Calculated properties

At the r²SCAN+U level, double perovskite Sr2NiUO6 shows a C46 of 1.4 GPa. According to DFT (r2SCAN), InGa12Al6 (R-3m, no. 166) has a C11 of 84.2 GPa, a C12 of 42.0 GPa, a C13 of 55.5 GPa, a C33 of 94.5 GPa, a C44 of 23.4 GPa and a C14 of -7.5 GPa. According to DFT (r2SCAN), BaTa2O6 (P4/mmm, no. 123) has a C11 of 443 GPa, a C12 of 83.6 GPa, a C13 of 122 GPa, a C33 of 378 GPa, a C44 of 59.5 GPa and a C66 of 102 GPa. According to r²SCAN+U, TiVO3 (R-3, no. 148) has a C11 of 320 GPa, a C12 of 158 GPa, a C13 of 125 GPa, a C33 of 266 GPa, a C44 of 105 GPa and a C14 of -8.0 GPa.